PBE0@PBE gives wurtzite ZnO (space group P63mc) a theoretical band gap of 3.26 eV. In experiments on ZnO (P63mc), the band gap is 3.2 eV (bulk).

hybrid DFT (HSE06) predicts that Ge3Si (space group P-4m2) has a theoretical band gap of 0.78 eV.

hybrid DFT (HSE06) gives tetragonal ZrPb₄Ge₅ (space group No. 82) a theoretical band gap of 0.60 eV.

DFT (PBEsol) predicts that AgCo3 (space group Pm-3m) has a theoretical band gap of 0.00 eV.

HSE06@PBE gives rhombohedral LiAgTa₂O₆ (space group No. 146) (under biaxial strain of -1.5% in the (0001) plane, other dimensions fixed) a theoretical band gap of 4.13 eV.

HSE06@PBE predicts that tetragonal K₂TaSbO₆ (space group No. 123) (+3% [110] uniaxial strain, lateral dimensions fixed) has a theoretical band gap of 2.01 eV.

DFT (r2SCAN) predicts that trigonal CdZnTe₂ (space group No. 156) (-3% [112̄0] uniaxial strain, lateral dimensions fixed) has a theoretical band gap of 1.11 eV.

DFT (r2SCAN) gives trigonal LaYSc₂O₆ (space group No. 164) (biaxial ε∥ = -1.5%, (0001) plane) a theoretical band gap of 3.70 eV.

revTPSS gives hexagonal KCa₄AsO₃ (space group No. 187) a theoretical band gap of 1.44 eV.

GFN1-xTB (tight binding) gives monoclinic Ti₃SeS₂ (space group No. 8) (+1.6% [100] uniaxial strain, lateral dimensions fixed) a theoretical band gap of 0.00 eV.

DFT-LDA gives TiSnZrSe6 (space group Cm) (on the lattice of TiSnPtSe6) a theoretical band gap of 0.00 eV.

LAK predicts that hexagonal Mn₃Fe₃Sn₂ (space group No. 187) has a theoretical band gap of 0.00 eV.